DFT results

According to r²SCAN with HSE06 band edges + a hydrogenic model with r²SCAN's band mass, C on P's site in zinc-blende AlP (F-43m) (remark: this method missed its lab check) has an acceptor ionization energy (0/−) of 0.14 eV and a (0/−) thermodynamic transition level below the conduction band edge of 2.14 eV. At the LAK + a wind-force scattering model level, the hop of a single Ga impurity into an adjacent Ir vacancy in Ir (iridium) (#225) (jump vector (0, 0.5, 0.5) in fractional coordinates, jump length 2.72 Å) (remark: the same calculation in r2SCAN missed its lab check; its sign is often wrong in transition metals) shows an electron-wind coefficient K = Z*_wind ρ for current along the jump (negative for a push along the electron flow) of 41 micro-ohm cm. At the HSE06 level, Al on Ga's site next to Zn on Ga's site in InGaZnO4 (P2/m) (Ga and Zn ordered in rows, charge 0, spin 1/2, about Cs symmetry, nucleus: O with 1 Al at 1.84 Å and 2 Zn at 2.09 to 2.10 Å, with the most spin) shows a net p-electron spin within the atom's projector augmented-wave sphere of 0.630 electrons. According to r²SCAN on r²SCAN+rVV10 geometries, a Si atom (in C3H9Si; bonded to 3 C, and to O of the surface) of the adsorbed product of the step O-H* + SiMe3(NMe2) → O-SiMe3* + HNMe2 on α-quartz SiO2(10-10) with 7.6 vicinal silanols per nm² (surface coverage 0.76 nm⁻²) (remark: the product may have lower forms) has a Bader atomic charge q(Si) in the electronic ground state of 2.89 e, a Bader charge on Si in the core-hole state, including the charge of the hole of 2.17 e and a Bader electron gain ΔN of the adsorbate in response to core ionization (overestimates the transferred charge) of 0.20. According to r²SCAN with semicore states, an O atom (bonded to 2 In and 2 Zn at 1.91 to 2.25 Å) in amorphous phase of In-Ga-Zn-O with 5:1:3 cation stoichiometry (defect-free, melt-quenched sample 4) (remark: such values missed their lab check; a learned potential made the glass) has a nuclear quadrupole coupling constant C_Q of ¹⁷O of -2.36 MHz. At the RPBE//rev-vdW-DF2 level, CH3CCH2 on N/Ti-terminated TiN(100) (remark: the same calculation in rev-vdW-DF2 missed its lab check) shows a ΔEf [CH4(g)/H2(g) reference] of 3.90 eV. According to ωB97M-V/SMD//B3LYP-D4, the second intermediate in the aqueous oxidation of the Ge-Si bond of Ge(OSiH3)3-SiH3 (a cluster model of SiGe under its native oxide) by H2O2 (3 further explicit waters, etchant at 1 mol/L, multistep oxidation; at this point: with the bond broken and nothing in its place) has an IAO charge on the central Ge atom of 0.86 e and an IAO charge on the leaving Si of 1.02 e. According to transition-state theory on r²SCAN+rVV10, (diisopropylamino)silane adsorbed on a full inhibitor layer of aniline (bound by aniline → C6H6N* + ½ H2; 2.6 per nm²) on clean molybdenum (110) surface (1.54 nm² surface unit cell) (remark: not checked against measurements; with estimated vibrations) has an Arrhenius E_des for intact molecular desorption at 250 °C of 0.48 eV, a base-10 logarithm of the Arrhenius A factor for non-dissociative desorption in s⁻¹ at 250 °C of 17.7, a log10 k_des (k_des in s⁻¹) for desorption of the intact molecule at 150 °C of 11.9 and a log10 k_des (k_des in s⁻¹) for desorption of the intact molecule at 250 °C of 13.0.